When the complex formed by H in an interstitial position and a vacancy on the Zr sublattice (H_i–V_Zr) in monoclinic HZO [Pc] (polar orthorhombic phase, Hf and Zr in alternate (001) planes, charge -3, C1 symmetry, atom: the defect's H, with 1 O as neighbours) is calculated with r²SCAN, the on-site IFC along the stiffest principal axis (rest of the lattice fixed) is 48.2 eV/Å², the middle eigenvalue of the on-site force-constant matrix with all other atoms held fixed is 2.39 eV/Å², the smallest eigenvalue of the on-site force-constant matrix with all other atoms held fixed is 0.72 eV/Å² and the harmonic zero-point energy difference (H minus D) is 85 meV.
When the complex formed by N in an interstitial position and Hf-site Sn (N_i–Sn_Hf) in baddeleyite-type hafnium oxide (charge +3, C1 symmetry, atom: the defect's N, with 3 O, 1 Sn and 2 Hf as neighbours) is calculated with r²SCAN (remark: the structure may be metastable in r2SCAN), the on-site IFC along the stiffest principal axis (rest of the lattice fixed) is 43.7 eV/Å², the middle eigenvalue of the on-site force-constant matrix with all other atoms held fixed is 27.6 eV/Å² and the smallest eigenvalue of the on-site force-constant matrix with all other atoms held fixed is 23.2 eV/Å².
We ran r²SCAN on interstitial O next to interstitial O in alpha-quartz SiO2 [P3221] (charge +1, C1 but nearly C2 symmetry, atom: one of the defect's two O, with 1 O as neighbours) and found that its on-site IFC along the stiffest principal axis (rest of the lattice fixed) is 86.6 eV/Å², its middle eigenvalue of the on-site force-constant matrix with all other atoms held fixed is 9.77 eV/Å² and its smallest eigenvalue of the on-site force-constant matrix with all other atoms held fixed is 2.78 eV/Å².
We ran r²SCAN on the complex formed by H in an interstitial position and Al-site C (H_i–C_Al) in sapphire (alumina) (charge 0, C3 symmetry, atom: the defect's H, with 1 C as neighbours) and found that its on-site IFC along the stiffest principal axis (rest of the lattice fixed) is 46.6 eV/Å², its middle eigenvalue of the on-site force-constant matrix with all other atoms held fixed is 6.92 eV/Å², its smallest eigenvalue of the on-site force-constant matrix with all other atoms held fixed is 6.90 eV/Å² and its harmonic zero-point energy difference (H minus D) is 111 meV.
We ran r²SCAN on C on P's site in zinc-blende InP [F-43m] (charge -1, Td symmetry, atom: the defect's C, with 4 In as neighbours) and found that its on-site IFC along the stiffest principal axis (rest of the lattice fixed) is 11.7 eV/Å², its middle eigenvalue of the on-site force-constant matrix with all other atoms held fixed is 11.7 eV/Å² and its smallest eigenvalue of the on-site force-constant matrix with all other atoms held fixed is 11.7 eV/Å².
When B on Si's site next to C on Si's site in beta-Si3N4 [P63/m] (charge 0, C1 symmetry, atom: the defect's C, with 3 N as neighbours) is calculated with r²SCAN, the on-site IFC along the stiffest principal axis (rest of the lattice fixed) is 56.6 eV/Å², the middle eigenvalue of the on-site force-constant matrix with all other atoms held fixed is 40.7 eV/Å² and the smallest eigenvalue of the on-site force-constant matrix with all other atoms held fixed is 17.4 eV/Å².
We ran r²SCAN on P on Si's site next to interstitial O in 4H-SiC [P63mc] (4H polytype, charge +1, C1 symmetry, atom: the defect's O, with 1 C and 2 Si as neighbours) (remark: the defect has a further local mode, which wasn't calculated) and found that its on-site IFC along the stiffest principal axis (rest of the lattice fixed) is 64.4 eV/Å², its middle eigenvalue of the on-site force-constant matrix with all other atoms held fixed is 14.6 eV/Å² and its smallest eigenvalue of the on-site force-constant matrix with all other atoms held fixed is 4.18 eV/Å².
When S on Si's site next to interstitial Cl in diamond cubic Si [Fd-3m] (charge +1, Cs symmetry, atom: the defect's Cl, with 1 Si as neighbours) is calculated with r²SCAN, the on-site IFC along the stiffest principal axis (rest of the lattice fixed) is 26.1 eV/Å², the middle eigenvalue of the on-site force-constant matrix with all other atoms held fixed is 0.60 eV/Å² and the smallest eigenvalue of the on-site force-constant matrix with all other atoms held fixed is 0.57 eV/Å².
When C in an interstitial position (C_i) in monoclinic zirconia (charge +4, C1 symmetry, atom: the defect's C, with 3 O and 3 Zr as neighbours) is calculated with r²SCAN (remark: the structure may be metastable in r2SCAN), the on-site IFC along the stiffest principal axis (rest of the lattice fixed) is 76.8 eV/Å², the middle eigenvalue of the on-site force-constant matrix with all other atoms held fixed is 66.2 eV/Å² and the smallest eigenvalue of the on-site force-constant matrix with all other atoms held fixed is 24.9 eV/Å².
We ran r²SCAN on the complex formed by O-site C and O-site C (CO–CO) in cubic indium oxide (charge +4, C1 symmetry, atom: the defect's C nearest to O, with 2 O and 1 C as neighbours) (remark: further local modes may be missing) and found that its on-site IFC along the stiffest principal axis (rest of the lattice fixed) is 61.8 eV/Å², its middle eigenvalue of the on-site force-constant matrix with all other atoms held fixed is 46.5 eV/Å² and its smallest eigenvalue of the on-site force-constant matrix with all other atoms held fixed is 21.2 eV/Å².
We ran r²SCAN on B on Ge's site next to Sn on Ge's site in diamond-cubic Ge [Fd-3m] (at the measured lattice, charge -1, C3v symmetry, atom: the defect's B, with 3 Ge and 1 Sn as neighbours) and found that its on-site IFC along the stiffest principal axis (rest of the lattice fixed) is 11.5 eV/Å², its middle eigenvalue of the on-site force-constant matrix with all other atoms held fixed is 11.5 eV/Å² and its smallest eigenvalue of the on-site force-constant matrix with all other atoms held fixed is 11.2 eV/Å².
We ran r²SCAN on H in an interstitial position (H_i) in α-beryllium oxide (charge +1, C3v symmetry, atom: the defect's H, with 1 O as neighbours) and found that its on-site IFC along the stiffest principal axis (rest of the lattice fixed) is 52.8 eV/Å², its middle eigenvalue of the on-site force-constant matrix with all other atoms held fixed is 1.27 eV/Å², its smallest eigenvalue of the on-site force-constant matrix with all other atoms held fixed is 1.26 eV/Å² and its harmonic zero-point energy difference (H minus D) is 85 meV.
When the complex formed by an O interstitial and H in an interstitial position (O_i–H_i) in monoclinic gallium oxide (charge -1, C1 but nearly Cs symmetry, atom: the defect's O, with 1 H, 3 Ga and 3 O as neighbours) is calculated with r²SCAN, the on-site IFC along the stiffest principal axis (rest of the lattice fixed) is 53.3 eV/Å², the middle eigenvalue of the on-site force-constant matrix with all other atoms held fixed is 23.8 eV/Å² and the smallest eigenvalue of the on-site force-constant matrix with all other atoms held fixed is 11.9 eV/Å².
We ran r²SCAN on the complex formed by H in an interstitial position and Si-site Al (H_i–Al_Si) in sinoite (disilicon dinitride oxide) (charge 0, C1 symmetry, atom: the defect's H, with 1 N as neighbours) and found that its on-site IFC along the stiffest principal axis (rest of the lattice fixed) is 37.9 eV/Å², its middle eigenvalue of the on-site force-constant matrix with all other atoms held fixed is 4.75 eV/Å², its smallest eigenvalue of the on-site force-constant matrix with all other atoms held fixed is 3.41 eV/Å² and its harmonic zero-point energy difference (H minus D) is 93 meV.